{"formula": "WC-type molybdenum mononitride", "sg": "P-6m2", "case": "uniaxial [1-100] strain of +2%", "xc": "PET-MAD-S 1.6 (machine-learned potential)", "strain-induced change in total energy [meV/atom]": 3.923, "uniaxial stress (+ tensile, − compressive) [GPa]": 6.257}
{"formula": "AlHf", "sg": "P4/mmm", "xc": "DFT (r2SCAN)", "single-crystal elastic constant C13 [GPa]": 84.86, "single-crystal elastic constant C33 [GPa]": 173.6, "single-crystal elastic constant C44 [GPa]": 108.4, "isotropic Poisson ratio (VRH)": 0.253, "polycrystalline longitudinal sound velocity [km s⁻¹]": 4.811, "S-wave velocity of the polycrystalline material [km s⁻¹]": 2.765}
{"formula": "InSn", "sg": "P6₃/mmc", "case": "+1% (11-20) biaxial strain", "xc": "PBE+D3", "remark": "doubtful", "mean magnitude of the group velocity on the Fermi surface [10⁵ m/s]": 10.93}
{"formula": "hafnium germanate", "sg": "Pmmn", "xc": "MACE-MPA-0 (machine-learned potential)", "remark": "doubtful: it relaxed to a cell whose proportions differ from the given one's by over 8%", "E_f [eV atom⁻¹]": -2.54}
{"formula": "C₃Si₃Sn₂", "sg": "P3m1", "xc": "MACE-MPA-0 (machine-learned potential)", "single-crystal elastic constant C44 [GPa]": 4.40}
{"formula": "ordered Hf₀.₅Zr₀.₅O₂", "sg": "P-4m2", "xc": "DFT-LDA", "remark": "doubtful", "reciprocal of the direction-averaged inverse hole effective mass [mₑ]": 1.581}
{"formula": "AgLaSeTe", "sg": "R3m", "xc": "PET-OMat-S+D3(BJ) (machine-learned potential)", "V/N [Å³ per atom]": 27.5}
{"formula": "GaI", "sg": "C2/m", "xc": "HSE06@PBE", "computed bandgap energy [eV]": 1.30}
{"formula": "AlGaO₃", "sg": "R-3", "xc": "DFT (PBEsol)", "lattice parameter a [angstrom]": 4.886, "c lattice constant [angstrom]": 13.26, "calculated density [g/cm3]": 5.258, "average nearest-neighbor distance [angstrom]": 1.884, "shortest O–X distance (X in the first shell) [angstrom]": 1.876, "longest center-to-vertex distance in the O coordination polyhedron [angstrom]": 2.102}
{"formula": "F₁₀Ge₃Hf", "sg": "Pmmm", "xc": "DFT (PBE)", "computed bandgap energy [eV]": 2.71}
{"formula": "BiSbSe₃", "case": "isolated sheet, under an in-plane biaxial strain of -1.2%", "xc": "DFT-LDA", "strain-induced change in total energy [meV/atom]": 2.556, "average in-plane stress (tensile positive) [N/m]": -1.207}
{"formula": "ferroelectric orthorhombic hafnium dioxide", "case": "-1.5% (001) biaxial strain", "xc": "CHGNet 0.3.0 (machine-learned potential)", "strain-induced change in total energy [meV/atom]": 5.551, "mean in-plane stress σ∥ (positive = tensile) [GPa]": -5.623}